Calculated properties

formula; symmetry; case; method; result
GaAl2N2Sb; #4; -; PET-OMAD-S (machine-learned potential); volume per atom 14.9 Å^3/atom
K2NiF4-type Rb2MgF4; #139; +3% uniaxial strain parallel to [100]; MACE-MPA-0 (machine-learned potential); softest optical mode frequency at q = 0 (negative if unstable) 73.73 cm⁻¹
SrAg2Se2; #164; -; PET-MAD-S 1.6 (machine-learned potential); volume per atom 25.0 Å^3/atom
Li2In2S3Se; C2; -; HSE; calculated E_gap 3.06 eV
KH2I; Pmmn; -; PBEsol0; calculated lowest direct band-gap energy E_dir 6.034 eV
LaLuV2O8; I-4m2; +0.5% biaxial strain in the (001) plane; GGA-PBEsol; volume per atom 13.9 Å^3/atom
TiPtS3Se; #156; under biaxial strain of -1.6% in the (0001) plane; DFT-LDA; volume per atom 17.9 Å^3/atom
Cs2PtCl2Br2; #25; -; rev-vdW-DF2; softest optical mode frequency at q = 0 (negative if unstable) 52.24 cm⁻¹